DFT results

| crystal | system | method | remark | soft-mode frequency along the a axis [1/cm] | b-axis soft-mode frequency [1/cm] | soft TO mode frequency for E ∥ c [1/cm] | soft-mode dielectric strength normalised to the sum over all polar phonons (E ∥ a) | fractional soft-mode contribution to ε_ion along b | fraction of the c-axis ionic permittivity due to the soft mode |
|---|---|---|---|---|---|---|---|---|---|
| perovskite BaTiO3 | (001) film at +1% biaxial strain, space group Amm2, pseudocubic axes a ≤ b | r2SCAN+rVV10 | this method missed its lab check; the cell is polar, so this may be a frozen ferroelectric's response; r2SCAN+rVV10 missed a lab check of how strain shifts anatase's soft mode | 170 | 170 | 42 | 0.17 | 0.17 | 1 |
| SrTiO3 (perovskite) with vacancy concentrations of 1/8 V_Sr and 1/8 V_O per formula unit | lowest arrangement found, stress-free, space group Amm2, pseudocubic axes a ≤ b ≤ c | DFT (LDA) | the same calculation in r2SCAN+rVV10 missed its lab check; functionals disagree on whether it's polar; the cell is polar, so this may be a frozen ferroelectric's response; omits the quantum motion that keeps real SrTiO3 non-polar | 138 | 138 | 71 | 0.12 | 0.12 | 0.92 |
| perovskite SrTiO3 with 1 Sc for Ti and 1 Nb for Ti in 8 formula units | lowest arrangement found, stress-free, space group P1, pseudocubic axes a ≤ b ≤ c | DFT-PBEsol | the same calculation in r2SCAN+rVV10 missed its lab check; functionals give different space groups; the cell is polar, so this may be a frozen ferroelectric's response; omits the quantum motion that keeps real SrTiO3 non-polar | 40 | 40 | 130 | 0.18 | 0.17 | 0.14 |
| perovskite SrTiO3 with 1 La for Sr and 1 N for O in 4 formula units | lowest arrangement found, stress-free, space group P1, pseudocubic axes a ≤ b ≤ c | r2SCAN+rVV10 | this method missed its lab check; the cell is polar, so this may be a frozen ferroelectric's response; omits the quantum motion that keeps real SrTiO3 non-polar | 86 | 134 | 67 | 0.20 | 0.42 | 0.23 |
| layered perovskite Sr2TiO4 (Ruddlesden-Popper type) with Ca occupying 1 of the Sr sites in every 4 formula units | stress-free, space group Cm, the ideal Ruddlesden-Popper cell's axes a ≤ b | r2SCAN+rVV10 | this method missed its lab check; the cell is polar, so this may be a frozen ferroelectric's response | 133 | 145 | 226 | 0.21 | 0.29 | 0.19 |
| TiO2 anatase | (100) film at +0.5% biaxial strain, space group Imma, the ideal anatase cell's axes | r2SCAN+rVV10 | this method missed its lab check; r2SCAN+rVV10 missed a lab check of how strain shifts anatase's soft mode | 249 | 227 | 336 | 0.80 | 0.85 | 1 |
| anatase-type TiO2 with Ge occupying 1 of the Ti sites in 16 formula units | equilibrium P-4m2 lattice, parent anatase cell axes ordered so that a ≤ b | r2SCAN+rVV10 | this method missed its lab check | 254 | 254 | 336 | 0.64 | 0.64 | 0.20 |
| a (110) superlattice of perovskite SrTiO3 and CaZrO3 | 1 and 1 cation planes in turn, stress-free, space group Ccc2, pseudocubic axes a ≤ b | DFT (LDA) | the same calculation in r2SCAN+rVV10 missed its lab check; the cell is polar, so this may be a frozen ferroelectric's response; omits the quantum motion that keeps real SrTiO3 non-polar | 83 | 83 | 124 | 0.14 | 0.14 | 0.10 |
| Er-doped rutile TiO2 with 2 Er replacing Ti and 1 O vacancy per 12 formula units | most favorable arrangement found, cell and ions relaxed, space group Pm, axes referred to ideal rutile, a ≤ b | r2SCAN+rVV10 | this method missed its lab check; the rutile cell can't hold a distortion that may lower it; functionals disagree on whether it's polar; the cell is polar, so this may be a frozen ferroelectric's response; its symmetry isn't settled; undoped rutile TiO2 comes out much too soft | 12 | 12 | 212 | 0.53 | 0.53 | 0.11 |
| perovskite (CaTiO3)_8 containing 3 substitutional Hf at Ti positions | one SQS supercell relaxed to zero stress, P1 symmetry, pseudocubic a ≤ b ≤ c | r2SCAN+rVV10 | this method missed its lab check; the cell is polar, so this may be a frozen ferroelectric's response | 106 | 216 | 84 | 0.20 | 0.17 | 0.31 |
| rutile TiO2 with 2 Al for Ti and 1 O vacancy in 8 formula units | lowest arrangement found, (100) film at -1% biaxial strain, space group P1, the ideal rutile cell's axes | DFT (LDA) | the same calculation in r2SCAN+rVV10 missed its lab check; r2SCAN+rVV10 missed a lab check of how strain shifts anatase's soft mode; undoped rutile TiO2 comes out much too soft | 121 | 121 | 162 | 0.12 | 0.11 | 0.49 |
| perovskite CaTiO3 with 6 Y for Ca and 6 Al for Ti in 8 formula units | one quasi-random cell, stress-free, space group Pm, pseudocubic axes a ≤ b ≤ c | DFT-PBEsol | the same calculation in r2SCAN+rVV10 missed its lab check; the perovskite cell's tilts and polarity may come from its cation order | 202 | 222 | 236 | 0.33 | 0.13 | 0.13 |